[r2SCAN] Fe2Pt in I41/amd, interstitial nickel atom (Ni_i): relaxation volume of one Ni interstitial = 10.6 Å3, change in total magnetic moment of the cell on adding one Ni atom = 0.19 Bohr magnetons
[r2SCAN] Li3InNb8O22(01-1) surface in P1: surface energy σ = 0.77 J m-2
[r²SCAN+rVV10] Y2Zr3Si4 in P21/c, (100) surface: workfunction = 4.60 eV
[r2SCAN] Ti4Nb3Al9(101) surface in P4/mmm: ΔE_ads(OH) at the r²SCAN level = -2.10 eV, meta-GGA (r2SCAN) adsorption energy for *Cl = -2.29 eV, E_ads(Cl) − E_ads(OH) (r²SCAN) = -0.196 eV